First-principles data

Calculations on an ultrathin sheet of F2ORe (C2/m) (1L) with hybrid DFT (HSE06) (remark: doubtful: the k-mesh, or the interpolation on it, may be too coarse) yield a DOS near E_F (about ±0.2 eV) of 0.152 states/eV per atom.

With DFT-LDA, we obtain for the Cr5V3(110) surface (P4/mmm) (4.0 Å thick) a DOS near E_F (about ±0.2 eV) of 1.805 states/eV per atom.

With hybrid DFT (HSE06), we obtain for Cu2PdSc2 (P4/mbm) a DOS near E_F (about ±0.2 eV) of 0.611 states/eV per atom.

Calculations on the (001) surface of FeCo2Al8 (Immm) (15.9 Å film) with DFT (r2SCAN) (remark: not the ground state) yield a DOS near E_F (about ±0.2 eV) of 0.284 states/eV per atom, a spin polarization ratio near the Fermi energy of 27.05 % and a largest local magnetic moment (spin contribution) of 1.483 Bohr magnetons.

Calculations on Cu2MnNi (I-4m2) with MS-B86bl yield a DOS near E_F (about ±0.2 eV) of 0.388 states/eV per atom, a ⟨v_F⟩ of 5.967 10⁵ m/s, a spin polarization ratio near the Fermi energy of -10.78 % and a largest local magnetic moment (spin contribution) of 3.724 Bohr magnetons.

With optB88-vdW, we obtain for Sr2P (R-3m) a DOS near E_F (about ±0.2 eV) of 0.499 states/eV per atom and a ⟨v_F⟩ of 3.618 10⁵ m/s.

Calculations on the IrTi3(110) surface (Fm-3m) (11.0 Å thick) with rMS-RPBEl yield a DOS near E_F (about ±0.2 eV) of 1.604 states/eV per atom.

With v2-sregTM, we obtain for the FeGe2Nb(100) surface (P4/nmm) (7.2 Å thick) a DOS near E_F (about ±0.2 eV) of 0.707 states/eV per atom, a spin polarization ratio near the Fermi energy of 1.22 % and a largest local magnetic moment (spin contribution) of 2.162 Bohr magnetons.

Calculations on Cu2Ni (P-3m1) with DFT-LDA yield a DOS near E_F (about ±0.2 eV) of 0.586 states/eV per atom and a ⟨v_F⟩ of 4.814 10⁵ m/s.

Calculations on the Pt2RuSc3(110) surface (P4/mmm) (7.0 Å thick) with optPBE-vdW yield a DOS near E_F (about ±0.2 eV) of 0.746 states/eV per atom.

Calculations on Au5Sn4 (I4/m) with DFT (r2SCAN) yield a DOS near E_F (about ±0.2 eV) of 0.414 states/eV per atom.

With DFT (r2SCAN), we obtain for the (11-20) surface of Ti3MoAl2 (P-3m1) (8.9 Å film) a DOS near E_F (about ±0.2 eV) of 0.908 states/eV per atom.

With BEEF-vdW, we obtain for the (100) surface of BaMnFeP2 (I-4m2) (7.6 Å film) a DOS near E_F (about ±0.2 eV) of 0.658 states/eV per atom, a spin polarization ratio near the Fermi energy of -31.05 % and a largest local magnetic moment (spin contribution) of 2.972 Bohr magnetons.

Calculations on the (100) surface of Nb6WPd (I4/mmm) (11.4 Å film) with DFT (r2SCAN) yield a DOS near E_F (about ±0.2 eV) of 0.994 states/eV per atom.

With DFT (r2SCAN), we obtain for the NbSbTi2(110) surface (P4/mmm) (12.2 Å thick) a DOS near E_F (about ±0.2 eV) of 0.817 states/eV per atom.

With v2-sregTM, we obtain for the Al8Co3Cu2(110) surface (Cmmm) (6.5 Å thick) a DOS near E_F (about ±0.2 eV) of 0.567 states/eV per atom.

With BEEF-vdW, we obtain for the Ca2Zn3(100) surface (Immm) (8.8 Å thick) a DOS near E_F (about ±0.2 eV) of 0.683 states/eV per atom.

Calculations on Rh5SrY4 (P4/mmm) with DFT (PBEsol) (remark: doubtful) yield a DOS near E_F (about ±0.2 eV) of 0.496 states/eV per atom.

With DFT (PBEsol), we obtain for aluminium (I4/mmm) a DOS near E_F (about ±0.2 eV) of 0.405 states/eV per atom and a ⟨v_F⟩ of 14.57 10⁵ m/s.

Calculations on Ag7Cu2 (R-3) with HISS yield a DOS near E_F (about ±0.2 eV) of 0.215 states/eV per atom.

With BEEF-vdW, we obtain for a (11-20)-oriented film of Co3Cu (approximately 7 Å thick, {110} in cubic notation) a DOS near E_F (about ±0.2 eV) of 1.007 states/eV per atom, a spin polarization ratio near the Fermi energy of -69.91 % and a largest local magnetic moment (spin contribution) of 1.805 Bohr magnetons.

Calculations on the (100) surface of HfNb2N (P4/nmm) (9.7 Å film) with r2SCAN+SOC yield a DOS near E_F (about ±0.2 eV) of 0.779 states/eV per atom.

With WC, we obtain for WRuNi2 (I4/mmm) a DOS near E_F (about ±0.2 eV) of 1.101 states/eV per atom and a ⟨v_F⟩ of 2.446 10⁵ m/s.

Calculations on the (010) surface of Al2Cu (P21/m) (8.4 Å film) with DFT (PBEsol) (remark: doubtful) yield a DOS near E_F (about ±0.2 eV) of 0.304 states/eV per atom.